RbMo2Br4Cl3 [C2], bands: r2scan, kelvin: 600 by r2SCAN+DMFT on the frontier bands at 600 K, paramagnetic -> long-lived local moment along one axis from paramagnetic DMFT on the frontier bands 2.3 μ_B, instantaneous local magnetic moment along one axis from DMFT on the frontier bands 2.44 μ_B